Simulation summary

orpiment (As2S3), selenium at the arsenic position, on the 4e position, fractional coordinates 0.1, 0.31, 0.23 by HSE06 => charge-state transition level (1+/0) referenced to the VBM 1.31 eV, charge-state transition level (1+/0) under the CBM 1.41 eV, charge-state transition level (0/1-) referenced to the VBM 1.36 eV, charge-state transition level (0/1-) under the CBM 1.36 eV
Rb3Pr3P4S16 (P-1), Mg on Pr's site, site 2i at 0.25 0.47 1.0 by r²SCAN+rVV10 with HSE06 band edges (remark: further charges may be stable; 4f levels left out) => charge-state transition level (0/1-) referenced to the VBM 0.75 eV, charge-state transition level (0/1-) under the CBM 2.52 eV
Y3InO6 (R-3), Y vacancy by r²SCAN with HSE06 band edges => charge-state transition level (2+/1+) referenced to the VBM 0.90 eV, charge-state transition level (2+/1+) under the CBM 4.30 eV, charge-state transition level (1+/0) referenced to the VBM 1.13 eV, charge-state transition level (1+/0) under the CBM 4.07 eV, charge-state transition level (2-/3-) referenced to the VBM 2.29 eV, charge-state transition level (2-/3-) under the CBM 2.91 eV
Al4BaO7 (Pmn2_1, orthorhombic), nitrogen at the oxygen position, at (0.22, 0.86, 0.33) on the 4b Wyckoff position by r²SCAN with HSE06 band edges => charge-state transition level (3+/2+) referenced to the VBM 1.17 eV, charge-state transition level (3+/2+) under the CBM 4.89 eV, charge-state transition level (0/1-) referenced to the VBM 2.49 eV, charge-state transition level (0/1-) under the CBM 3.57 eV
BPS4 (I222), Si on B's site by r²SCAN+rVV10 with HSE06 band edges => charge-state transition level (1+/0) referenced to the VBM 2.09 eV, charge-state transition level (1+/0) under the CBM 1.00 eV, charge-state transition level (0/1-) referenced to the VBM 2.26 eV, charge-state transition level (0/1-) under the CBM 0.83 eV
InAlAs2 (R3m), In vacancy by r²SCAN+rVV10 with HSE06 band edges (remark: further charges may be stable) => charge-state transition level (3+/1+) referenced to the VBM 0.07 eV, charge-state transition level (3+/1+) under the CBM 1.32 eV, charge-state transition level (1+/2-) referenced to the VBM 0.51 eV, charge-state transition level (1+/2-) under the CBM 0.88 eV, charge-state transition level (2-/3-) referenced to the VBM 0.80 eV, charge-state transition level (2-/3-) under the CBM 0.58 eV
SnCa2O4 (Pbam, orthorhombic), nickel at the tin position by r²SCAN with HSE06 band edges (remark: further charges may be stable) => charge-state transition level (1-/2-) referenced to the VBM 3.18 eV, charge-state transition level (1-/2-) under the CBM 1.31 eV
calcium ferrite-type Al2MgO4 (Pnma, orthorhombic), vacancy on the oxygen sublattice, Wyckoff site 4c, atomic coordinates 0.09, 0.25, 0.57 by r²SCAN with HSE06 band edges (remark: further charges may be stable) => charge-state transition level (2+/1+) referenced to the VBM 4.24 eV, charge-state transition level (2+/1+) under the CBM 2.89 eV, charge-state transition level (1+/0) referenced to the VBM 4.46 eV, charge-state transition level (1+/0) under the CBM 2.67 eV